Calculated properties

1. CaMnSe3 in I4/m, -0.75% biaxial strain in the (110) plane: DFT (PBE) (remark: not the ground state) lattice constant a 6.306 Å, lattice constant c 11.15 Å, density 4.974 g/cm³, strain normal to the (110) plane 0.423 %